* rock-salt silver(I) fluoride: PET-MAD-S 1.6 (machine-learned potential) (remark: without LO-TO splitting) highest phonon wavenumber at q = 0 (without LO–TO splitting) 201 1/cm; vs measured: zone-centre TO phonon 5.1 THz (NaCl structure)
* PtPd4 (R-3m): GGA-PBEsol lattice constant a 2.743 Å, cell parameter along the c axis 33.68 Å, ρ 14.09 g/cm3, mean nearest-neighbor separation 2.739 Å, shortest Pd–neighbor distance in the first coordination shell 2.738 Å, distance from Pd to its farthest first-shell neighbor 2.761 Å
* zinc tin germanide (Zn$_{6}$SnGe) (Pmm2, no. 25): GGA-PBEsol D(E) averaged from about 0.2 eV below to about 0.2 eV above E$_{F}$ 0.323 states/eV per atom
* cubic perovskite strontium stannate: RPBE calculated band gap 0.78 eV; vs measured: SrSnO3 (orthorhombic, Pnma): optical gap 3.88 eV (powder, UV-Vis reflectance)
* As3 Ga4 P1 (Amm2, no. 38): GFN1-xTB (tight binding) V/N 23.6 Å^3/atom
* MgMnCo2Ag2 (P21/m): GGA-PBEsol formation energy 0.19 eV per atom
* Cs2NaInI6 (P4/mmm), at 1.5 GPa: GGA-PBEsol V/N 39.8 Å^3/atom
* scandium gallium nitride (Sc$_{3}$GaN$_{4}$) (P$\bar{3}$m1, no. 164): GGA-PBEsol V/N 12.7 Å^3/atom
* Ba2YTaF12 (C222): GGA-PBEsol formation energy -3.74 eV per atom
* Ba4Hf2ZrTiO12 (I4mm), -1.5% uniaxial strain along [100]: GGA-PBEsol calculated direct band gap 2.675 eV
* lanthanum lutetium fluoride (LaLuF$_{6}$) (P2/m, no. 10): r²SCAN softest optical mode frequency at q = 0 (negative if unstable) -70.95 1/cm, average high-frequency dielectric constant 2.341, directionally averaged long-wavelength refractive index 1.530
* Ti2Ta2NbCo5 (P4/mmm), +1.5% biaxial strain in the (110) plane: vdW-DF (remark: doubtful) elastic strain energy 2.609 meV atom⁻¹